VCr (Pm-3m) by MACE-MPA-0 (machine-learned potential) -> energy of mixing from V and Cr in the Im-3m structure -79.81 meV/atom